Simulation summary

Hg2SiGeO6 (space group R-3) was studied in SCAN (remark: doubtful: it includes the strain energy of another functional's geometry), where its energy of mixing ΔE_mix (reference states: HgGeO3 and HgSiO3, both in space group R-3c) equals -0.876 meV per atom.